Crystal  Symmetry  Case  Method  Remark  Result
rhombohedral indium gallium zinc oxide (ZnInGaO$_4$)  R3m  point defect $\mathrm{Si_{Zn}}$, ordered structure, charge state +2, phonon-carrier scattering neglected, defect concentration 1×10²⁰ cm⁻³, directionally averaged  PBEsol (partly with r2SCAN force constants) + T-matrix and Boltzmann transport  the same calculation in r2SCAN missed its lab check on dopants that give free carriers; the real, disordered material conducts heat much less well  lattice thermal conductivity κ$_L$ at 300 K in the mass-only approximation for defect scattering 22.3 W/(m K)
gaseous bis(1-dimethylamino-2-methyl-2-propoxo)germanium (Ge(dmamp)2)  -  C atom (bonded to 2 H, N and C; C-N 1.46 Å, C-C 1.54 Å), single molecule in vacuum  r2SCAN+rVV10  -  d$_{min}$(C–H) 1.09 angstrom; longest C-H bond distance 1.10 angstrom